Simulation summary

Calculations on InSbSe (Cm) with mTASK yield a theoretical lowest direct band-gap energy E_dir of 2.310 eV.
With HSE12s, we obtain for tetragonal double perovskite O₆Sr₂WZn a theoretical lowest direct band-gap energy E_dir of 5.000 eV.
Calculations on Ge₂HfO₈Sn(100) surface (Cmmm) (9.7 Å film) with vdW-DF3-opt2 yield a theoretical lowest direct band-gap energy E_dir of 0.888 eV.
Calculations on ordered MgSe₀.₅Te₀.₅ (P4/mmm) with LDA yield a theoretical lowest direct band-gap energy E_dir of 0.780 eV.
Calculations on a 2D sheet of ordered SnS₁.₆Se₀.₄ (C2/m) (1 layer) with HSE12+SOC yield a theoretical lowest direct band-gap energy E_dir of 2.060 eV.
Calculations on ordered Na₀.₅Li₀.₅BeAs (P3̄m1) with sX-LDA yield a theoretical lowest direct band-gap energy E_dir of 2.209 eV and a direction-averaged hole mass m_h (harmonic mean) of 0.359 mₑ.
With HISS+SOC, we obtain for ordered Ga₀.₅Al₀.₅Sb(110) surface (I4̄2d) (17.4 Å film) a theoretical lowest direct band-gap energy E_dir of 1.555 eV.
With HSE06, we obtain for Ca₂HN (Fd3̄m) a theoretical lowest direct band-gap energy E_dir of 2.504 eV.
With HSE06, we obtain for the (100) surface of In2PSb (Ima2) (10.9 Å film) a theoretical lowest direct band-gap energy E_dir of 1.158 eV.
With HSE06, we obtain for ordered Cd₀.₂Hg₀.₈Se₀.₄Te₀.₆(100) surface (I4̄m2) (6.8 Å film) a theoretical lowest direct band-gap energy E_dir of 1.142 eV.
With r2SCAN, we obtain for ordered In₀.₅Al₀.₅Se (C2/c) a theoretical lowest direct band-gap energy E_dir of 1.108 eV.
With GW (G₀W₀@r²SCAN), we obtain for a (112̄0)-oriented surface of potassium silver fluoride KAgF₆ (R3̄m) (7.7 Å film) a theoretical lowest direct band-gap energy E_dir of 6.329 eV.